We ran HSE on interstitial C (C_i) in m-hafnia (charge -1, spin 1/2, about C1 symmetry, nucleus: Hf with 7 O at 2.04 to 2.28 Å and 1 C at 2.51 Å, 2.51 Å from the atom with the most spin) (remark: this charge is never the stable one; the isotropic part lacks core polarization) and found that its ¹⁷⁷Hf isotropic hyperfine parameter a_iso is -14.2 MHz and its ¹⁷⁷Hf anisotropic hyperfine parameter b (A∥ = a + 2b) is 2.81 MHz.